Computed values

tetragonal Zr3Te(110) surface in P4/mmm, 5.2 Å film by r²SCAN -> D(E) averaged from about 0.2 eV below to about 0.2 eV above EF 1.345 states/eV per atom
YNiAu in P21/c, (001) surface, 6.8 Å film by r²SCAN -> D(E) averaged from about 0.2 eV below to about 0.2 eV above EF 0.619 states/eV per atom
orthorhombic MnFeGe(010) surface in Pmmn, 7.5 Å film by PBEsol+SOC -> D(E) averaged from about 0.2 eV below to about 0.2 eV above EF 0.983 states/eV per atom, largest local magnetic moment (spin contribution) 3.611 μ_B, maximum absolute local orbital moment 0.077 μ_B
tetragonal BaLa3(110) surface in P4/mmm, 13.1 Å film by vdW-DF-cx -> D(E) averaged from about 0.2 eV below to about 0.2 eV above EF 1.654 states/eV per atom
Sc4Ru3Si, (110)-oriented film, about 9 Å thick (on the ordered crystal's own axes), with Ni for the outermost Ru by HSE06 -> D(E) averaged from about 0.2 eV below to about 0.2 eV above EF 0.473 states/eV per atom
RuCuO4, (010)-oriented film, about 9 Å thick ({100} on the underlying tetragonal axes), with S for the outermost O by PBEsol -> D(E) averaged from about 0.2 eV below to about 0.2 eV above EF 0.535 states/eV per atom
MgNi6Ge6 in P6/mmm, (10-11) surface, 3.8 Å film by PBEsol -> D(E) averaged from about 0.2 eV below to about 0.2 eV above EF 0.607 states/eV per atom
Ti3CN2 in Cmcm, (001) surface, 8.5 Å film by HSE06 -> D(E) averaged from about 0.2 eV below to about 0.2 eV above EF 0.238 states/eV per atom